DFT results

formula; space group; case; theory; lowest zone-center optical phonon frequency (negative if imaginary) [1/cm]
CuC₂NH₂Br; P1̄; -1.2% biaxial strain in the (010) plane; r2SCAN+D3(BJ); 45.25